Task: estimate the harmonic transition-state theory on r²SCAN+rVV10//rev-vdW-DF2 result for the reaction MeCpH* → (MeCp)* + H* on Rh(111) (MeCpH: 1-methylcyclopentadiene) (remark: the same calculation in rev-vdW-DF2 missed its lab check on barriers; the slab's lower magnetic state isn't used).
Answer: log10(k$_{f}$/s⁻¹) at 200 °C 11.1, log10(k$_{f}$/s⁻¹) at 300 °C 11.5, log10(k$_{f}$/s⁻¹) at 400 °C 11.7, log10 of the reverse rate constant in s⁻¹ at 300 °C, per site at unit coverages 4.7 and log10 of the reactive sticking probability at 300 °C 0.0

Q: What does harmonic transition-state theory on r²SCAN+rVV10//rev-vdW-DF2 give for the reaction CH$_{3}$C(C)C(CH$_{3}$)CO* + O* → CH$_{2}$C(C)C(CH$_{3}$)CO* + OH* on the Ru(10$\bar{1}$5) surface (remark: the same calculation in rev-vdW-DF2 missed its lab check on barriers)?
A: The log10 of the forward rate coefficient in s⁻¹ per surface site at 200 °C, for unit coverages of the reactants is 0.3, the log10 of the forward rate coefficient in s⁻¹ per surface site at 300 °C, for unit coverages of the reactants is 2.4, the log10 of the forward rate coefficient in s⁻¹ per surface site at 400 °C, for unit coverages of the reactants is 3.9 and the log10 of the reverse rate constant in s⁻¹ at 300 °C, per site at unit coverages is 0.6.

Task: estimate the harmonic transition-state theory on r²SCAN+rVV10//rev-vdW-DF2 result for the splitting of surface-bound SiF into adsorbed fluorine and silicon atoms on Mo(110) (remark: the same calculation in rev-vdW-DF2 missed its lab check on barriers).
Answer: log10(k$_{f}$/s⁻¹) at 200 °C 0.1, log10(k$_{f}$/s⁻¹) at 300 °C 2.3, log10(k$_{f}$/s⁻¹) at 400 °C 3.8 and log10 of the reverse rate constant in s⁻¹ at 300 °C, per site at unit coverages 3.8

Task: estimate the harmonic transition-state theory on RPBE//rev-vdW-DF2 result for the surface reaction Ti(NH$_{2}$)I_ads → Ti(NH$_{2}$)_ads + I_ads on TiN(100), N/Ti termination.
Answer: log10(k$_{f}$/s⁻¹) at 200 °C -1.1, log10(k$_{f}$/s⁻¹) at 300 °C 1.3, log10(k$_{f}$/s⁻¹) at 400 °C 3.0 and log10 of the reverse rate constant in s⁻¹ at 300 °C, per site at unit coverages 12.6

Q: What does harmonic transition-state theory on rev-vdW-DF2 give for the reaction SiFN(CH$_{3}$)$_{2}$* → N(CH$_{3}$)$_{2}$* + SiF* on Si-terminated MnP-type RhSi(011) (axes b < a < c) (remark: this method missed its lab check on barriers)?
A: The log10(k$_{f}$/s⁻¹) at 200 °C is 7.0, the log10(k$_{f}$/s⁻¹) at 300 °C is 8.2 and the log10(k$_{f}$/s⁻¹) at 400 °C is 9.0.

Q: What does harmonic transition-state theory on r²SCAN+rVV10//rev-vdW-DF2 give for the reaction WCl$_{5}$* + Zn* → WCl$_{4}$* + ZnCl* on the W(110) surface (remark: the same calculation in rev-vdW-DF2 missed its lab check on barriers; only an estimate, as no saddle converged)?
A: The log10 of the forward rate coefficient in s⁻¹ per surface site at 200 °C, for unit coverages of the reactants is 11.1, the log10 of the forward rate coefficient in s⁻¹ per surface site at 300 °C, for unit coverages of the reactants is 11.3, the log10 of the forward rate coefficient in s⁻¹ per surface site at 400 °C, for unit coverages of the reactants is 11.5 and the log10 of the reverse rate constant in s⁻¹ at 300 °C, per site at unit coverages is 7.8.

Task: estimate the harmonic transition-state theory on RPBE//rev-vdW-DF2 result for Ti(CH$_{3}$)Cl$_{2}$_ads → Ti(CH$_{3}$)Cl_ads + Cl_ads on silicon-terminated TiSi$_{2}$(111) with the C54 structure (remark: a pose that displaces a surface atom is lower).
Answer: log10(k$_{f}$/s⁻¹) at 200 °C 11.1, log10(k$_{f}$/s⁻¹) at 300 °C 11.5 and log10(k$_{f}$/s⁻¹) at 400 °C 11.7

Task: estimate the harmonic transition-state theory on RPBE//rev-vdW-DF2 result for the surface reaction Al(N(CH$_{3}$)$_{2}$)2(Me-amd)(ads) → Al(N(CH$_{3}$)$_{2}$)2(ads) + Me-amd(ads) on Al$_{3}$Sc(111) with Al/Sc termination (Me-amd: N,N'-dimethylacetamidinate).
Answer: log10(k$_{f}$/s⁻¹) at 200 °C 6.3, log10(k$_{f}$/s⁻¹) at 300 °C 7.3, log10(k$_{f}$/s⁻¹) at 400 °C 8.0, log10 of the reverse rate constant in s⁻¹ at 300 °C, per site at unit coverages 6.7 and log10 of the reactive sticking probability at 300 °C -15.1

Task: estimate the harmonic transition-state theory on rev-vdW-DF2 result for P(CH$_{3}$)$_{2}$* dissociation into PCH$_{3}$* and CH$_{3}$* on Cu(111) (remark: this method missed its lab check on barriers).
Answer: log10(k$_{f}$/s⁻¹) at 200 °C -0.7, log10(k$_{f}$/s⁻¹) at 300 °C 1.7, log10(k$_{f}$/s⁻¹) at 400 °C 3.3 and log10 of the reverse rate constant in s⁻¹ at 300 °C, per site at unit coverages 6.1

Task: estimate the harmonic transition-state theory on optB88-vdW//rev-vdW-DF2 result for the reaction Ta(N(CH3)2)4(NH2)* + H* → Ta(N(CH3)2)3(NH2)* + HN(CH3)2* on N-terminated ε-TaN(10-11) (remark: the same calculation in rev-vdW-DF2 missed its lab check on barriers; a much lower path may exist).
Answer: log10 of the forward rate coefficient in s⁻¹ per surface site at 200 °C, for unit coverages of the reactants -17.6, log10 of the forward rate coefficient in s⁻¹ per surface site at 300 °C, for unit coverages of the reactants -12.2, log10 of the forward rate coefficient in s⁻¹ per surface site at 400 °C, for unit coverages of the reactants -8.4 and log10 of the reverse rate constant in s⁻¹ at 300 °C, per site at unit coverages -23.3

Q: What does harmonic transition-state theory on RPBE//rev-vdW-DF2 give for the Langmuir–Hinshelwood step H$_{2}$* + F* → HF* + H* on Al-terminated RuAl(100)?
A: The log10 of the forward rate coefficient in s⁻¹ per surface site at 200 °C, for unit coverages of the reactants is -6.4, the log10 of the forward rate coefficient in s⁻¹ per surface site at 300 °C, for unit coverages of the reactants is -3.7 and the log10 of the forward rate coefficient in s⁻¹ per surface site at 400 °C, for unit coverages of the reactants is -1.8.

Task: estimate the harmonic transition-state theory on r²SCAN+rVV10//rev-vdW-DF2 result for CH$_{3}$N(CH$_{2}$)CH$_{3}$* → N(CH$_{3}$)$_{2}$* + CH$_{2}$* on Al-terminated Al$_{3}$Ta(110) (remark: the same calculation in rev-vdW-DF2 missed its lab check on barriers).
Answer: log10(k$_{f}$/s⁻¹) at 200 °C -3.3, log10(k$_{f}$/s⁻¹) at 300 °C -0.2, log10(k$_{f}$/s⁻¹) at 400 °C 1.9 and log10 of the reverse rate constant in s⁻¹ at 300 °C, per site at unit coverages -4.4